Simulation summary

Within HSEsol, Sr2Mg2GaSn (Pmc2_1) (remark: doubtful: it includes the strain energy of another functional's geometry) is found to have a formation energy referenced to the Pnma phases of SrMgSn and SrMgGa of 8.862 meV/atom.